First-principles data

1. ZnFeCr3AlSe8 in R3m: PBEsol (remark: not the ground state) electronic DOS in a window of about ±0.4 eV centered on the Fermi energy 0.368 states/eV per atom, spin polarisation near the Fermi level -33.32 %, max. atomic spin moment ms 3.108 μB
2. Sc2Al3SiGe in P1: OFR2 electronic DOS in a window of about ±0.4 eV centered on the Fermi energy 0.305 states/eV per atom
3. Zn4InPbSi2As8 in Amm2, +1% [010] uniaxial strain: LDA electronic DOS in a window of about ±0.4 eV centered on the Fermi energy 0.316 states/eV per atom
4. PbV5Ge6 in C222, at the lattice parameters of PbSi5Ge6: r2SCAN electronic DOS in a window of about ±0.4 eV centered on the Fermi energy 0.795 states/eV per atom, spin polarisation near the Fermi level 32.63 %, max. atomic spin moment ms 2.373 μB
5. Ni3Pd3Sn2 in P21/m, +4.5% shear strain between [001] and [010]: r2SCAN electronic DOS in a window of about ±0.4 eV centered on the Fermi energy 0.658 states/eV per atom, energy relative to the unstrained structure 5.615 meV per atom, shear stress 2.695 GPa
6. NbMoC2 in P-6m2: r2SCAN electronic DOS in a window of about ±0.4 eV centered on the Fermi energy 0.499 states/eV per atom, total-energy difference E − E(ordered P-62m) -11.47 meV per atom
7. WMo2VO8 in P2/m: LDA electronic DOS in a window of about ±0.4 eV centered on the Fermi energy 0.492 states/eV per atom
8. Ge3Sn8C in P3m1, biaxially strained by +3% in the (0001) plane, cell otherwise fixed: rMS-RPBEl electronic DOS in a window of about ±0.4 eV centered on the Fermi energy 0.178 states/eV per atom